{"formula": "K2TaVN4", "sg": "Pbca", "case": "(102) surface", "xc": "DFT-r2SCAN", "surface energy [J/m2]": 1.43}
{"formula": "Ca6SiO8", "sg": "Fm-3m", "xc": "DFT-r2SCAN", "net magnetic moment [μB/atom]": 0.00}